formula  system  functional  remark  result
LiF(100)  ligand transfer F* + PCl3 → Cl* + PFCl2, which hands Cl to a top Li atom (originally bonded to 5 F), 1.18 nm² cell  r2SCAN+rVV10  the saddle covers only part of the step  Bader charge of the reacting F atom at the transition state -0.84 e; Bader charge of the reacting P atom at the transition state 1.76 e; Bader charge of the reacting Cl atom at the transition state -0.79 e
β-ZrF4(100) with one extra ZrF4 unit  ligand transfer F* + Zn(C2H5)2 → C2H5* + ZnF(C2H5), which hands C2H5 to the added Zr atom (originally bonded to 6 F), 1.54 nm² slab cell  r2SCAN+rVV10  -  Bader charge of the reacting F atom at the transition state -0.73 e; Bader charge of the reacting Zr atom at the transition state 2.73 e; Bader charge of the reacting Zn atom at the transition state 1.06 e; Bader charge of the reacting C atom at the transition state -0.48 e